Computed values

## trigonal Se in P3₁21, +3% biaxial (0001) strain at constant perpendicular cell length
r²SCAN+rVV10 results
electron effective mass: 0.25 m_e

## β-Li₃PO₄
PBE results
lowest optical phonon at the zone centre (negative if imaginary): 158.6 cm⁻¹
mean electronic relative permittivity: 2.527
long-wavelength refractive index (mean over directions): 1.590
experimental value: refractive index 1.567 (lithiophosphate, at 589 nm, greatest principal value)

## orthorhombic TiNb₄VN₆ in Pmm2, external pressure of 4 GPa
BLYP results
density of states within about 0.4 eV of the Fermi level: 0.541 states/eV per atom

## CsSnI3 in P4/mbm
PBE results
formation energy: -1.09 eV/atom

## orthorhombic Na₂MgSiO₄ in C222₁, fixed Na₂CdSiO₄ cell
r2SCAN results
calculated band gap: 3.87 eV

## VS₂, atomically thin sheet, uniaxially strained by +0.75% along a shortest lattice vector
PBEsol results
work function: 5.99 eV

## monoclinic SnZnO₂ in P2₁/m
LDA results
hole mass (harmonic mean over directions): 1.370 m_e

## Sc2GaAl2N5 in R3m
PBEsol results
electron effective mass: 1.30 m_e

## tetragonal HfO₂
r2SCAN results
remark: doubtful: two programs disagree under PBEsol
static dielectric constant: 120.5
experimental value: HfO2 (phase not stated): static permittivity 25 (298 K)

## tetragonal Cs₂NaLaCl₆ in P4/mmm, external pressure of 2 GPa
PBEsol results
electron effective mass: 1.51 m_e

## orthorhombic Ti₂PdAu in Pmm2, uniaxial strain ε = +0.75% along [001]
EAM (force field) results
energy relative to the unstrained cell: 0.247 meV/atom
uniaxial stress, positive in tension: 0.632 GPa

## trigonal HfSSe in P3m1, uniaxial strain ε = +2% along [112̄0]
rVV10 results
volume: 24.5 Å³/atom